Calculated properties

GePd2Si (space group Fm-3m) by PBEsol → bulk modulus 159 GPa
Pd8Ag (space group I4/mmm) by SevenNet-l3i5 (machine-learned potential) → bulk modulus 158 GPa
AsPdRh (space group P4/nmm) by HISS → bulk modulus 177 GPa
Hf3NbCN3 (space group Immm) by PET-MAD-S 1.6 (machine-learned potential) → bulk modulus 226 GPa
InLaY2 (space group Pmm2) by r2SCAN → bulk modulus 43 GPa
C2GaNb4P (space group P-6m2) by PBEsol → bulk modulus 207 GPa
CsH2K (space group R3m) by HSE06 → bulk modulus 12 GPa
C2V2Zr (space group Immm) by SevenNet-l3i5 (machine-learned potential) → bulk modulus 207 GPa
Hg2P4PbSn (space group I-4) by PET-OMat-S (machine-learned potential) → bulk modulus 50 GPa
Pt3Cd (space group P-6m2) by PET-OMat-S (machine-learned potential) → bulk modulus 185 GPa
Ga2Se2SrTe2 (space group Cccm) by PET-OMAD-S (machine-learned potential) → bulk modulus 28 GPa
Ag2GeS2Se (space group Cmc21) by PET-OMat-S (machine-learned potential) → bulk modulus 49 GPa
Cl2Mg2S (space group P-3m1) by PET-OMAD-S+D3(BJ) (machine-learned potential) → bulk modulus 38 GPa
Pt2In2Sn (space group P-3m1) by PET-MAD-S 1.6 (machine-learned potential) → bulk modulus 100 GPa
InPt2Zn (space group Cmcm) by PBEsol → bulk modulus 177 GPa
NiPdSi2Zr (space group I-4m2) by SevenNet-0 (machine-learned potential) → bulk modulus 177 GPa
AgAu3Mg2Y2 (space group I4mm) by PBEsol → bulk modulus 83 GPa
CaSe4Sr (space group P2/c) by SevenNet-0 (machine-learned potential) → bulk modulus 34 GPa
Nb2MoAl9 (space group Fmmm) by PBEsol → bulk modulus 138 GPa
Br6Cu2W (space group R-3) by r²SCAN+rVV10 → bulk modulus 24 GPa
Pt2Cu3 (space group R-3m) by SevenNet-l3i5 (machine-learned potential) → bulk modulus 188 GPa
Co2CuNb3 (space group P-3m1) by PET-OMat-S (machine-learned potential) → bulk modulus 176 GPa
HfPbZr (space group P4/nmm) by PBEsol → bulk modulus 107 GPa
K2AuBi (space group Cmcm) by PET-OMAD-S (machine-learned potential) → bulk modulus 16 GPa